{"compound": "gas-phase reaction InMe3(thf) → InMe3 + THF", "system": "thf: tetrahydrofuran", "method": "a collision-limit estimate on PBE0-D3(BJ)", "remark": "not checked against measurements; at the collision or kT/h limit", "log10 of an upper bound on the high-pressure rate constant in s⁻¹ (300 °C)": 13.1}
{"compound": "the gas-phase reaction VO(OMe)3 → VO(OMe)2 + OMe", "method": "a collision-limit estimate on ωB97M-V//PBE0-D3(BJ)", "remark": "not checked against measurements; unsure, as CCSD(T) disagrees", "log10 of an upper bound on the high-pressure rate constant in s⁻¹ (200 °C)": -16.9, "log10 of an upper bound on the high-pressure rate constant in s⁻¹ (300 °C)": -10.6, "log10 of an upper bound on the high-pressure rate constant in s⁻¹ (400 °C)": -6.1}
{"compound": "gas-phase reaction As(OMe)3 → As(OMe)2 + OMe", "method": "a collision-limit estimate on ωB97M-V//PBE0-D3(BJ)", "remark": "not checked against measurements", "log10 of an upper bound on the high-pressure rate constant in s⁻¹ (200 °C)": -16.1, "log10 of an upper bound on the high-pressure rate constant in s⁻¹ (300 °C)": -10.0, "log10 of an upper bound on the high-pressure rate constant in s⁻¹ (400 °C)": -5.7}
{"compound": "the gas-phase reaction SnH3(OtBu) → SnH2(OtBu) + H", "method": "a collision-limit estimate on ωB97M-V//PBE0-D3(BJ)", "remark": "not checked against measurements", "log10 of an upper bound on the high-pressure rate constant in s⁻¹ (200 °C)": -17.3, "log10 of an upper bound on the high-pressure rate constant in s⁻¹ (300 °C)": -11.4, "log10 of an upper bound on the high-pressure rate constant in s⁻¹ (400 °C)": -7.2}
{"compound": "the gas-phase reaction TeH(OMe) → TeH + OMe", "method": "a collision-limit estimate on r²SCAN-D4//PBE0-D3(BJ)", "remark": "not checked against measurements; spin-orbit coupling is treated only roughly", "log10 of an upper bound on the high-pressure rate constant in s⁻¹ (200 °C)": -2.9, "log10 of an upper bound on the high-pressure rate constant in s⁻¹ (300 °C)": 0.5, "log10 of an upper bound on the high-pressure rate constant in s⁻¹ (400 °C)": 2.9}
{"compound": "gas-phase reaction Sr(thd)2 → Sr(thd) + thd", "system": "thd: 2,2,6,6-tetramethyl-3,5-heptanedionato", "method": "a collision-limit estimate on ωB97M-V//PBE0-D3(BJ)", "remark": "not checked against measurements", "log10 of an upper bound on the high-pressure rate constant in s⁻¹ (200 °C)": -34.0, "log10 of an upper bound on the high-pressure rate constant in s⁻¹ (300 °C)": -24.3, "log10 of an upper bound on the high-pressure rate constant in s⁻¹ (400 °C)": -17.4}
{"compound": "the gas-phase reaction MoF2(OH)3 → MoF(OH)3 + F", "method": "a collision-limit estimate on r²SCAN-D4//PBE0-D3(BJ)", "remark": "not checked against measurements", "log10 of an upper bound on the high-pressure rate constant in s⁻¹ (200 °C)": -33.8, "log10 of an upper bound on the high-pressure rate constant in s⁻¹ (300 °C)": -24.9, "log10 of an upper bound on the high-pressure rate constant in s⁻¹ (400 °C)": -18.7}
{"compound": "gas-phase reaction TiCp2(NH2)2 → TiCp2(NH2) + NH2", "method": "a collision-limit estimate on CCSD(T)//PBE0-D3(BJ)", "remark": "not checked against measurements", "log10 of an upper bound on the high-pressure rate constant in s⁻¹ (200 °C)": -7.6, "log10 of an upper bound on the high-pressure rate constant in s⁻¹ (300 °C)": -3.1, "log10 of an upper bound on the high-pressure rate constant in s⁻¹ (400 °C)": 0.0}
{"compound": "gas-phase reaction Rh(iPr-amd)(C2H4)2 → Rh(C2H4)2 + iPr-amd", "system": "iPr-amd: N,N'-diisopropylacetamidinato", "method": "a collision-limit estimate on CCSD(T)//PBE0-D3(BJ)", "remark": "not checked against measurements", "log10 of an upper bound on the high-pressure rate constant in s⁻¹ (200 °C)": -16.7, "log10 of an upper bound on the high-pressure rate constant in s⁻¹ (300 °C)": -10.1, "log10 of an upper bound on the high-pressure rate constant in s⁻¹ (400 °C)": -5.5}
{"compound": "the gas-phase reaction SbMe2(OMe) → SbMe2 + OMe", "method": "a collision-limit estimate on r²SCAN-D4//PBE0-D3(BJ)", "remark": "not checked against measurements", "log10 of an upper bound on the high-pressure rate constant in s⁻¹ (200 °C)": -11.6, "log10 of an upper bound on the high-pressure rate constant in s⁻¹ (300 °C)": -6.4, "log10 of an upper bound on the high-pressure rate constant in s⁻¹ (400 °C)": -2.8}
{"compound": "the gas-phase reaction [Y(vinyl)3]2 → 2 Y(vinyl)3", "method": "a collision-limit estimate on ωB97M(2)//PBE0-D3(BJ)", "remark": "not checked against measurements", "log10 of an upper bound on the high-pressure rate constant in s⁻¹ (200 °C)": -2.9, "log10 of an upper bound on the high-pressure rate constant in s⁻¹ (300 °C)": 1.1, "log10 of an upper bound on the high-pressure rate constant in s⁻¹ (400 °C)": 3.8}
{"compound": "gas-phase reaction SnF4(NHMe2) → SnF4 + HNMe2", "method": "a collision-limit estimate on CCSD(T)//PBE0-D3(BJ)", "remark": "not checked against measurements", "log10 of an upper bound on the high-pressure rate constant in s⁻¹ (200 °C)": 2.7, "log10 of an upper bound on the high-pressure rate constant in s⁻¹ (300 °C)": 5.4, "log10 of an upper bound on the high-pressure rate constant in s⁻¹ (400 °C)": 7.3}